First-principles data

[DFT-HSE06] TiPd3Zn2 (space group P4/mmm, tetragonal), (110) face, 8.1 Å thick: N(E) within ~0.2 eV of EF = 0.363 states/eV per atom, spin polarisation of the electronic states near the Fermi level = 9.92 %, largest local spin magnetic moment μ_spin = 1.218 μB
[mBEEF] TiV2Cr (space group P4/mmm, tetragonal): N(E) within ~0.2 eV of EF = 1.475 states/eV per atom, average band velocity magnitude at EF = 2.929 10⁵ m/s
[DFT-PBEsol] Fe2Co, (001) film, t_film ≈ 12 Å, surface ∥ parent {110}_cubic, outermost Fe → Mn (remark: doubtful): N(E) within ~0.2 eV of EF = 1.318 states/eV per atom
[DFT-PBEsol] BaPd2Al (space group Pmmn, orthorhombic), (100) face, 4.3 Å thick: N(E) within ~0.2 eV of EF = 0.271 states/eV per atom